Simulation summary

## am-SiO2 with a surface OH concentration of 4.1 per nm², N atom (in C7H11NZr; bonded to 2 C and Zr; accepting an H bond from O) of the adsorbed product of the step O-H* + O-Zr(C5H5)(NMe2)2* → (O)2Zr(C5H5)(NMe2)* + HNMe2 (earlier: ZrCp(NMe2)3 binds at O-H and loses NMe2 as HNMe2), areal coverage of 0.69 per square nanometer
r2SCAN ΔSCF on r2SCAN+rVV10 geometries results
remark: not checked against measurements; one small patch, and a learned potential made the glass; the surface is metastable, as it has a lower form; the product may have lower forms
core-level N 1s binding-energy shift (relative to N bonded to 2 C and Zr in gaseous ZrCp(NMe2)3): 0.92 eV
initial-state part of the N 1s shift (relative to N bonded to 2 C and Zr in gaseous ZrCp(NMe2)3): 1.40 eV
final-state (screening) part of the N 1s shift (relative to N bonded to 2 C and Zr in gaseous ZrCp(NMe2)3): -0.48 eV

## amorphous Ga-Zn oxide (Ga:Zn = 5:1), H atom (neighbours Ga at 1.68 Å (which has 4 O), Zn at 1.82 Å (4 O); nearest O at 2.50 and 2.60 Å) at an O vacancy holding one H (charge 0; as H on metal; the missing O was bonded to 2 Ga and 1 Zn; nearest metals Ga at 1.9 Å, Ga at 2.0 Å, Zn at 2.3 Å, Ga at 3.2 Å and Ga at 3.3 Å)
LAK on r2SCAN geometries results
remark: a learned potential made the glass; it may ionize in a larger cell; this form is never the stable one in HSE06
net s spin on the atom (in its PAW sphere): 0.020 electrons

## gaseous TiF4(OMe2), name: (dimethyl ether)tetrafluorotitanium
ωB97X-D3(BJ) results
largest F-Ti-O angle: 180 degrees

## amorphous ternary oxide containing indium and zinc in a mole ratio of 1 to 3, Zn atom (neighbours O at 2.00, 2.05, 2.05 and 2.06 Å; nearest metal Zn at 2.59 Å; 2.32 Å from the defect) at an O vacancy (charge +1; the missing O was bonded to 2 In and 2 Zn; nearest metals Zn at 1.8 Å, Zn at 2.3 Å, In at 2.4 Å, In at 2.6 Å and Zn at 2.8 Å)
LAK on r2SCAN geometries results
remark: not checked against measurements; a learned potential made the glass; it may ionize in a larger cell; the isotropic part lacks core polarization; this form is never the stable one in HSE06
isotropic ⁶⁷Zn hyperfine coupling: 87.0 MHz
principal ⁶⁷Zn hyperfine value (smallest in size): 80.0 MHz
principal ⁶⁷Zn hyperfine value (middle in size): 84.0 MHz
principal ⁶⁷Zn hyperfine value (largest in size): 99.0 MHz